First-principles data

Crystal	Space group	System	Method	Remark	Result
BN	F-43m	vacancy of N, charge 0, spin 1/2, about D2d symmetry	DD-PBE0 on HSE06 geometries	-	summed spin population Σρ(B) 0.85 electrons; summed spin population Σρ(N) 0.15 electrons
diamond cubic silicon	-	B–S complex (B_Si–S_Si), q = 0, S = 1/2, approximately C_3v symmetry	DD-PBE0 on HSE06 geometries	probably depends on the cell's size	summed spin population Σρ(B) 0.24 electrons; summed spin population Σρ(S) 0.03 electrons; summed spin population Σρ(Si) 0.73 electrons
quartz (silica)	#154	B at an interstitial site, +2 charge state, S = 1/2, symmetry close to C1	HSE06	this charge is never the stable one	summed spin population Σρ(B) 0.73 electrons; summed spin population Σρ(O) 0.24 electrons; summed spin population Σρ(Si) 0.03 electrons
4H-silicon carbide	-	B–O complex (B_C–O_C), 4H host, one h and one k site of the C sublattice, 0 charge state, spin-1/2, near-Cs symmetry	DD-PBE0 on HSE06 geometries	-	summed spin population Σρ(B) 0.01 electrons; summed spin population Σρ(C) 0.20 electrons; summed spin population Σρ(O) 0.11 electrons; summed spin population Σρ(Si) 0.69 electrons